Sn3Se2S4 (P-1), 2D slab, layer number N = 1; MACE-MPA-0+D3(BJ) (machine-learned potential); cleavage energy: 0.4 J m⁻²
In5Sn (R32), neutral O_{i} defect, in-plane strain: +2% biaxial, plane: (0001), cell size: 24 atoms, μ_Sn at the Sn-rich limit; r²SCAN (remark: doubtful: it includes the strain energy of another functional's geometry); E_form: -1.9 eV
Ti2Nb2CoRu3 (Fmmm); WC; magnetic moment per atom: 0.2 μB per atom
BaHfO2S (P4mm), Fe_{Hf} defect, 1 out of 8; r²SCAN; calculated ε(lowest unoccupied) − ε(highest occupied): 0.675 eV